Formula; System; Functional; Remark; Arrhenius activation energy of the reaction from the adsorbed state (250 °C) [eV]; Log10 of the rate constant of the reaction from the adsorbed state in s⁻¹ (250 °C); Log10 of the reverse rate constant in s⁻¹ (250 °C); Log10 of the reaction probability per collision (250 °C)
a-SiO2 with an OH site density of 4.1 sites/nm²; reaction OH* + tBuCOOH → O2CtBu* + H2O (tBuCOOH = pivalic acid), 1.45 nm² cell, gas at 10 Pa; transition-state theory on HSE06-D3(BJ)//r²SCAN+rVV10; "r2SCAN+rVV10 missed its lab check on sticking probabilities; one patch of a glass that a learned potential made; the saddle covers only part of the step; the slab has a lower form"; 1.24; 0.5; 7.9; -6.0